DFT results

crystal  symmetry  system  method  remark  result
Ba4SbI5  C2/m  -  r²SCAN  doubtful: differences from other cells or methods may come from unequal k-meshes, smearings or other settings  mean electronic dielectric constant ε∞ 3.903
SrHOBr  P3m1  -  LDA  -  mean electronic dielectric constant ε∞ 3.253; long-wavelength index of refraction (isotropic average) 1.804; birefringence n∥ − n⊥ relative to the optic axis -0.056
Sr3CaS3O  Amm2  -  r²SCAN+D3(BJ)-ATM  -  mean electronic dielectric constant ε∞ 4.203; long-wavelength index of refraction (isotropic average) 2.050
SnIr3Ti3Li3Si2  Imm2  -  r²SCAN+D3(BJ)-ATM  -  mean electronic dielectric constant ε∞ 17.01; long-wavelength index of refraction (isotropic average) 4.125
SrAl2S4  I422  -  AK13  -  mean electronic dielectric constant ε∞ 3.750; long-wavelength index of refraction (isotropic average) 1.936; birefringence n∥ − n⊥ relative to the optic axis 0.112
Al2CuAsS2  I-4m2  -  PBEsol  doubtful  mean electronic dielectric constant ε∞ 7.713; long-wavelength index of refraction (isotropic average) 2.777
BiPO4  Cmcm  at 6 GPa  PBEsol  -  mean electronic dielectric constant ε∞ 4.385; long-wavelength index of refraction (isotropic average) 2.094
TaZn2N3  Cmc21  -  r²SCAN  -  mean electronic dielectric constant ε∞ 6.354; long-wavelength index of refraction (isotropic average) 2.521